PBEsol on HSE06 geometries predicts that a Cl–F defect pair (Cl_{C}–F_{i}) in 4H-SiC (P6_3mc) (4H polytype, charge +1, spin 1/2, on the hexagonal site of C, about C1 symmetry) has a net spin on all the C atoms of 0.27 electrons, a net spin on all the Cl atoms of 0.03 electrons, a net spin on all the F atoms of 0.01 electrons and a net spin on all the Si atoms of 0.70 electrons.

DD-PBE0 on HSE06 geometries gives a C–Ti defect pair (C_{O}–Ti_{Hf}) in monoclinic HfO2 (P2_1/c) (charge -1, spin 1/2, on the O site with 4 Hf at a mean 2.20 Å, about C1 symmetry) (remark: this charge is never the stable one) a net spin on all the C atoms of 0.70 electrons, a net spin on all the Hf atoms of 0.12 electrons, a net spin on all the O atoms of 0.21 electrons and a net spin on all the Ti atoms of -0.03 electrons.

r2SCAN on HSE06 geometries gives a Sb substitutional (Sb_{C}) in diamond (C) (charge 0, spin 1/2, about C3v symmetry) (remark: the cell is far too small for this state) a net spin on all the C atoms of 0.96 electrons and a net spin on all the Sb atoms of 0.04 electrons.

r2SCAN on HSE06 geometries predicts that C on O's site next to Sr on Zr's site in monoclinic ZrO2 (P21/c) (charge -1, spin 1/2, on the O site with 3 Zr at a mean 2.09 Å, about C1 symmetry) has a net spin on all the C atoms of 0.69 electrons, a net spin on all the O atoms of 0.22 electrons, a net spin on all the Sr atoms of 0.00 electrons and a net spin on all the Zr atoms of 0.08 electrons.